crystal; system; method; remark; quadrupole coupling C_Q of ¹⁷O [MHz]; field-gradient asymmetry η
a-InGaZnO4; "O atom (bonded to 1 In, 1 Ga and 1 Zn; 2.67 Å from the defect) at an O vacancy holding one H (charge -1; as H on metal; the missing O was bonded to 1 In, 1 Ga and 2 Zn; nearest metals Zn at 1.9 Å, Zn at 2.1 Å, In at 2.7 Å, Ga at 2.7 Å and Zn at 3.1 Å)"; r²SCAN; "such values missed their lab check; a learned potential made the glass; metals trap two of the electrons, and in HSE06 such forms are almost never as stable as charge +1"; 4.96; 0.08